According to r2SCAN+rVV10, a 2D sheet of TiBr2 (uniaxial Δa/a0 = -1.2%, with a the shortest lattice vector) has an electron affinity of 4.23 eV.